## InGaZnO₄ (amorphous), O atom (bonded to 1 In, 1 Ga and 2 Zn; 3.70 Å from the defect) at interstitial H (charge -1; as a hydroxyl; nearest metals Ga at 2.3 Å, Ga at 2.4 Å, Zn at 2.4 Å, In at 2.6 Å and Zn at 2.7 Å)
r2SCAN results
remark: not checked against measurements; a learned potential made the glass; it may ionize in a larger cell; metals trap two of the electrons, and in HSE06 such forms are almost never as stable as charge +1; includes a lasting rearrangement of the glass; without the cell's charged background, about 0.2 eV higher per unit of positive charge; with the core hole its sign may differ
ΔEB(O 1s, initial state) with respect to the pristine-film O average: -0.82 eV
ΔEB(O 1s, initial state) with respect to the same site in the defect-free cell: -0.04 eV